Relaxed structures from a DFT study of the etch step (*O)Si(OH)3 + H2O(g) → *OH + Si(OH)4(g) (H2O breaking the last Si-O back bond, with a neighbouring group of the surface as the proton's relay; once the site has reacted with 2 H2O) on α-quartz SiO2(10-10) with 7.6 vicinal silanols per nm²

They can include metastable forms, forms that only their symmetry keeps from distorting, and reference structures, such as a clean host or a free molecule. Many lattices were held, and may come from another functional. Learned potentials proposed many of the starting structures, and made any amorphous part.

A slab (22 H, 69 O and 29 Si atoms), relaxed in r2SCAN+rVV10 with the first 50 atoms held:
120
Lattice="11.1211 0 0 0.9374 11.7659 0 0 0 25" pbc="T T F"
O 2.27 1.44 6
O 9.13 3.794 6
O 4.869 6.147 6
O 11.729 8.5 6
O 7.468 10.853 6
H 9.507 0.821 6.15
H 1.326 1.627 6.058
H 5.245 3.174 6.15
H 8.186 3.98 6.058
H 0.985 5.527 6.15
H 3.925 6.333 6.058
H 7.845 7.88 6.15
H 10.785 8.686 6.058
H 3.584 10.234 6.15
H 6.524 11.04 6.058
O 10.154 1.363 6.607
O 5.893 3.716 6.607
O 1.633 6.069 6.607
O 8.493 8.422 6.607
O 4.232 10.776 6.607
Si 2.844 0.477 7.166
Si 9.704 2.83 7.166
Si 5.443 5.183 7.166
Si 1.182 7.536 7.166
Si 8.042 9.889 7.166
O 4.239 1.069 7.729
O 11.099 3.422 7.729
O 6.838 5.776 7.729
O 2.577 8.129 7.729
O 9.437 10.482 7.729
O 1.736 0.404 8.335
O 8.596 2.757 8.335
O 4.335 5.111 8.335
O 11.195 7.464 8.335
O 6.935 9.817 8.335
O 6.589 1.14 8.897
O 2.328 3.493 8.897
O 9.188 5.846 8.897
O 4.928 8.199 8.897
O 11.788 10.553 8.897
Si 5.005 1.33 9.123
Si 0.744 3.684 9.123
Si 7.604 6.037 9.123
Si 3.343 8.39 9.123
Si 10.203 10.743 9.123
Si 8.002 1.723 9.425
Si 3.741 4.076 9.425
Si 10.601 6.429 9.425
Si 6.34 8.782 9.425
Si 2.079 11.135 9.425
O 9.012 0.485 9.649
O 4.74 2.832 9.658
O 0.482 5.188 9.651
O 7.345 7.544 9.652
O 3.082 9.896 9.656
O 4.432 0.271 10.188
O 0.221 2.636 10.239
O 7.048 4.987 10.22
O 2.809 7.354 10.24
O 9.61 9.691 10.195
O 0.961 0.142 10.83
O 7.807 2.5 10.817
O 3.587 4.885 10.815
O 10.389 7.215 10.812
O 6.1 9.553 10.826
Si 0.614 1.615 11.422
Si 7.476 3.971 11.4
Si 3.23 6.344 11.431
Si 10.001 8.676 11.386
Si 5.797 11.036 11.376
O 8.816 4.541 12.105
O 11.288 9.28 12.145
O 7.139 11.601 12.074
O 1.967 2.097 12.178
O 4.513 6.951 12.222
H 3.028 0.016 12.32
O 10.47 1.49 12.41
O 6.245 3.828 12.427
O 1.942 6.168 12.388
O 8.726 8.521 12.364
O 4.51 10.984 12.387
H 3.082 9.768 12.713
O 2.562 9.19 13.304
O 4.303 2.281 13.359
O 11.15 4.609 13.376
O 9.489 11.664 13.351
Si 6.959 0.131 13.473
Si 9.565 4.873 13.498
O 6.865 7.016 13.491
Si 0.994 9.562 13.502
Si 2.718 2.505 13.571
Si 5.274 7.274 13.622
Si 9.998 0.572 13.668
Si 5.761 2.915 13.681
Si 1.48 5.283 13.665
Si 8.345 7.65 13.681
O 6.774 1.675 13.897
O 2.515 4.069 13.889
O 9.382 6.43 13.858
O 11.989 11.129 13.866
O 5.171 8.832 14.087
H 4.265 9.18 14.125
H 6.445 10.457 14.464
O 7.313 10.872 14.604
O 8.991 3.919 14.694
O 11.593 8.615 14.722
O 2.232 1.534 14.763
O 4.711 6.25 14.77
O 10.083 1.442 15.021
H 9.669 2.331 15.015
O 5.895 3.801 15.026
H 8.059 3.996 14.963
H 5.452 4.677 15.033
O 1.608 6.175 15.005
H 3.771 6.285 15.015
H 1.181 7.059 15.004
O 8.604 8.55 15.003
H 10.654 8.656 14.98
H 8.192 9.441 15.013
H 1.309 1.532 15.051
